First-principles data

PBEsol gives YAu$_{2}$ (space group No. 139) a mean density of states in a window of roughly ±0.2 eV centred on E$_{F}$ of 0.361 states/eV per atom and an average electron speed at the Fermi level of 6.449 10⁵ m/s.
PBE gives MgSnAs$_{2}$ (space group No. 160) (-3% [0001] uniaxial strain) (remark: doubtful) a mean density of states in a window of roughly ±0.2 eV centred on E$_{F}$ of 0.057 states/eV per atom.
AM05 predicts that Cu6GaBi (space group Pmm2) has a mean density of states in a window of roughly ±0.2 eV centred on E$_{F}$ of 0.285 states/eV per atom.
LDA predicts that NiFe (space group R-3m) has a mean density of states in a window of roughly ±0.2 eV centred on E$_{F}$ of 1.078 states/eV per atom, an average electron speed at the Fermi level of 3.270 10⁵ m/s, a spin polarization near the Fermi level of -23.29 %, a largest atomic spin magnetic moment of 2.197 Bohr magnetons and a total-energy difference E − E_P4mm of 37.78 meV per atom. Experiment gives Fe0.5Ni0.5 (alloy, Fm-3m) an ordered moment of 2.6 μB (for Fe, neutron diffraction and magnetometry).
PBEsol gives Cu$_{3}$AuBr$_{4}$ (space group No. 139) (remark: doubtful) a mean density of states in a window of roughly ±0.2 eV centred on E$_{F}$ of 0.302 states/eV per atom.
PBEsol gives Rh$_{4}$PbAs (space group No. 166) a mean density of states in a window of roughly ±0.2 eV centred on E$_{F}$ of 0.626 states/eV per atom.
PBE predicts that Pt has a mean density of states in a window of roughly ±0.2 eV centred on E$_{F}$ of 1.885 states/eV per atom, an average electron speed at the Fermi level of 4.085 10⁵ m/s, a modulus of rigidity (Hill average) of 55.16 GPa, a modulus of elasticity (Hill average) of 154.0 GPa, an elastic stiffness coefficient c$_{11}$ of 302.4 GPa and an elastic stiffness coefficient c$_{12}$ of 217.5 GPa. When it is measured, the shear modulus is 61 GPa (fcc, commercial purity), the Young's modulus is 167 GPa (293 K), the C11 is 347 GPa (cubic, single crystal, 298 K) and the C12 is 250.7 GPa (fcc, 298 K).
r²SCAN predicts that MgCu$_{2}$VO$_{4}$ (space group No. 187) (remark: doubtful) has a mean density of states in a window of roughly ±0.2 eV centred on E$_{F}$ of 0.169 states/eV per atom.